Computed values

Within DD-PBE0 on HSE06 geometries, H_i-Sr_Hf in ordered Hf0.5Zr0.5O2 (Pc, monoclinic) (polar orthorhombic phase, Hf and Zr in alternate (001) planes, charge 0, spin 1/2, about C1 symmetry, nucleus: O with 1 O at 2.08 Å, 2 Zr at 2.21 to 2.31 Å and 2 Hf at 2.23 to 2.24 Å, 2.08 Å from the atom with the most spin) (remark: this charge is never the stable one) is found to have an a_iso(¹⁷O) of -69.3 MHz, an anisotropic ¹⁷O hyperfine coupling constant b (A∥ = a + 2b) of -59.2 MHz, a ¹⁷O quadrupole coupling constant of -5.42 MHz and a local spin population from Voronoi analysis of 0.359 electrons.

F_O-C_O in ferroelectric orthorhombic hafnium dioxide (charge 0, spin 1/2, on the O site with 3 Hf at a mean 2.10 Å and the O site with 4 Hf at a mean 2.18 Å, about C1 symmetry, nucleus: O with 4 Hf at 2.12 to 2.25 Å, 2.56 Å from the atom with the most spin) was studied in DD-PBE0 on HSE06 geometries (remark: this charge is never the stable one; the electron may be partly the host's own), where its a_iso(¹⁷O) equals -28.7 MHz, its anisotropic ¹⁷O hyperfine coupling constant b (A∥ = a + 2b) equals -9.24 MHz, its ¹⁷O quadrupole coupling constant equals -1.12 MHz and its local spin population from Voronoi analysis equals 0.059 electrons.